Computed values

CsCuO2 (space group Cmcm, No. 63) by DFT (PBE) → magnetization M 0.00 μB per atom